* PdAg$_{2}$GaF$_{6}$(110) (P-1), 12.9-Å-thick slab: DFT (LDA) (remark: doubtful: it includes the strain energy of another functional's geometry) surface energy 0.85 J/m²
* VCoSi(11-20) (P6$_{3}$mc), 7.7-Å-thick slab: DFT (PBEsol) surface energy 2.86 J/m²
* strontium tellurate(010) (P2/c), 18.1-Å-thick slab: PET-OMat-S+D3(BJ) (machine-learned potential) surface energy 0.60 J/m²
* In$_{2}$BSb$_{3}$(100) (I-4m2), 4.2-Å-thick slab: hybrid DFT (HSE06) (remark: doubtful: it includes the strain energy of another functional's geometry) surface energy 0.34 J/m²
* NiAs-type cobalt monoantimonide(11-20) (P6$_{3}$/mmc), 5.7-Å-thick slab: r2SCAN+rVV10 (remark: doubtful) surface energy 1.59 J/m²
* Cs2IrCl4Br2 (#139), (100) slab, 14.8-Å-thick slab: DFT (r2SCAN) surface energy 0.13 J/m²
* TiNi2Cu (Pmmn), (100) surface, 6.3 Å film: PET-OMat-S (machine-learned potential) surface energy 1.95 J/m²
* MgMn$_{2}$F$_{6}$(0001) (R-3), 10.1-Å-thick slab: PET-OMat-S (machine-learned potential) surface energy 0.16 J/m²
* ErMn$_{2}$Si$_{2}$(100) (I4/mmm), 5.7-Å-thick slab: PET-OMat-S (machine-learned potential) surface energy 1.98 J/m²
* Zr$_{4}$Co(010) (Ibam), 12.6-Å-thick slab: DFT (LDA) (remark: doubtful: it includes the strain energy of another functional's geometry) surface energy 1.60 J/m²
* CaSnTeO$_{6}$(11-20) (P312), 7.9-Å-thick slab: hybrid DFT (HSE06) surface energy 1.41 J/m²
* Zr2TiGa2 (P4/mbm), (101) surface, 8.3 Å film: DFT (PBEsol) surface energy 2.16 J/m²
* Sc$_{3}$PdNi$_{2}$(101) (P4/mmm), 12.0-Å-thick slab: rMS-RPBEl (remark: doubtful: it includes the strain energy of another functional's geometry) surface energy 1.77 J/m²
* In$_{3}$Al$_{2}$N$_{2}$P$_{3}$(010) (Imm2), 7.7-Å-thick slab: DFT (r2SCAN) surface energy 0.98 J/m²
* Ti$_{3}$RhPt$_{2}$(110) (P4/mmm), 8.0-Å-thick slab: hybrid DFT (HSE06) (remark: doubtful: it includes the strain energy of another functional's geometry) surface energy 2.18 J/m²
* MgLa2Co2 (Immm), (010) surface, 8.6 Å film: DFT (r2SCAN) surface energy 0.95 J/m²
* orthorhombic NiGe (Pnma), (110) surface, 7.2 Å film: BEEF-vdW (remark: doubtful: it includes the strain energy of another functional's geometry) surface energy 1.55 J/m²
* FeAlO$_{4}$(110) (I4$_{1}$md), 8.7-Å-thick slab: BEEF-vdW (remark: not the ground state; doubtful: it includes the strain energy of another functional's geometry) surface energy 0.80 J/m²
* LiAlO2 (I41/amd), (110) surface, 9.6 Å film: DFT (r2SCAN) surface energy 2.23 J/m²
* TiW2Mn (F-43m), (110) surface, 4.3 Å film: optB86b-vdW (remark: doubtful: it includes the strain energy of another functional's geometry) surface energy 3.03 J/m²
* indium sulfide(010) (P2$_{1}$/m), 13.6-Å-thick slab: DFT (PBEsol) (remark: doubtful: the cells may differ in a second way, such as a distortion that only some of them made, so their differences needn't come from the stated change) surface energy 0.40 J/m²
* RbTl$_{2}$F$_{7}$(100) (Cmmm), 10.3-Å-thick slab: DFT (PBEsol) surface energy 0.27 J/m²
* FrSeO$_{2}$F(010) (P2$_{1}$/m), 13.2-Å-thick slab: BEEF-vdW (remark: doubtful: it includes the strain energy of another functional's geometry) surface energy 0.22 J/m²
* HfPtAl(10-10) (P-62m), 6.1-Å-thick slab: MACE-MPA-0 (machine-learned potential) surface energy 1.91 J/m²
* V2Mo (I4/mmm), (110) surface, 8.5 Å film: SevenNet-0 (machine-learned potential) surface energy 2.97 J/m²
* PdAu(100) (Pmma), 4.7-Å-thick slab: optB88-vdW (remark: doubtful: it includes the strain energy of another functional's geometry) surface energy 1.29 J/m²
* hafnium oxide(010) (Pmn2$_{1}$), 10.2-Å-thick slab: MACE-MPA-0 (machine-learned potential) surface energy 0.63 J/m²
* AlBN$_{2}$(010) (Pc), 16.9-Å-thick slab: HISS (remark: doubtful: it includes the strain energy of another functional's geometry) surface energy 2.47 J/m²
* SrPtCuAs$_{2}$(100) (P4/nmm), 6.5-Å-thick slab: DFT (PBEsol) surface energy 0.94 J/m²
* Rb$_{3}$RhH$_{6}$(110) (Fm-3m), 9.1-Å-thick slab: optB86b-vdW (remark: doubtful: it includes the strain energy of another functional's geometry) surface energy 0.50 J/m²
* Ti2NbAl3 (Cmmm), (010) surface, 11.9 Å film: PET-OMat-S (machine-learned potential) surface energy 1.55 J/m²
* Y3Pt2Ni (P4/mmm), (101) surface, 13.0 Å film: r2SCAN+rVV10 surface energy 1.69 J/m²